Simulation summary

BaSrBi5Sb in P4/mmm by LDA (VWN) (remark: doubtful: it includes the strain energy of another functional's geometry) => E_mix (ref. BaSrBi6 and BaSrSb6, both P4/mmm) -3.180 meV/atom